DFT results

According to r2SCAN+rVV10, the reaction O-Hf(NEt2)3* + H2S → O-Hf(NEt2)2(SH)* + HNEt2 (co-reactant's ligand exchange; following O-H* + Hf(NEt2)4 → O-Hf(NEt2)3* + HNEt2; the grafted Hf is bonded to one O and one OH of the surface) on hydroxylated α-cristobalite SiO2(101) with 4.9 single silanols per nm² (1.63 nm² slab cell) (remark: not checked against measurements) has an adsorption energy of the reactant before it reacts (negative values mean binding) of -0.46 eV, an energy of the separated products relative to the separated reactants of -0.16 eV, an overall reaction energy at the best site found, separated reactants to separated products of -0.46 eV, a reaction energy from separated reactants to adsorbed products, before desorption of -0.72 eV and a desorption energy of the gaseous product of 0.56 eV.
According to vdW-DF2, SiH2(NEt2)2 adsorbed on Mo(110), with half a layer of O in threefold hollows (2×1) (intact molecule, surface coverage 0.55 nm^-2) (remark: not checked against measurements; at best metastable, as a reacted form is lower in r2SCAN+rVV10) has an adsorption energy E_ads (negative = exothermic) of -0.98 eV.
According to PBE0-D3(BJ)//ωB97X-D3(BJ), the gas-phase dissociative ionization e⁻ + HNsBu2 → CH3CH2CH(CH3)NHC(CH3)CH2CH3⁺ + H + 2 e⁻ (parent molecule: di-sec-butylamine) has a thermochemical threshold at 0 K of 8.29 eV.
According to r2SCAN+rVV10, 180° domain wall on (110) in ferroelectric orthorhombic Pca2_1 Hf0.5Zr0.5O2 with N substituted for O at the wall (with the tetragonal pattern reversed and the polar layers in register, cations ordered in planes that alternate along c, charge -1, defect at (0.25, 0.25, 0.25) of the non-polar parent's cell, 4-fold O site, one defect per 74 Å² of wall) (remark: not checked against measurements; uncorrected for its images' field, which can attract the wall) has a domain-wall binding energy of the defect (positive = bound) of -0.008 eV and an absolute energy difference between the two domains of 0.020 eV.